Calculated properties

When PtNiCa (Imma) is calculated with r²SCAN, the imaginary dielectric function ε2 (interband only) at 3 eV is 9.1 and the imaginary dielectric function ε2 (interband only) at 5 eV is 5.3. When SnGa5SrBa4 (P-6m2) is calculated with r²SCAN, the bulk modulus is 34 GPa. When VMnCs2Se4 (Fddd) is calculated with r2SCAN+rVV10, the number of 4p electrons per selenium atom in filled states is 4.8 and the centroid of the occupied Se 4p PDOS (E_VBM = 0) is -2.63 eV. We ran r²SCAN on Am2SrK3O6 (C2/m) and found that its spin polarization P of the electric current is 100 %.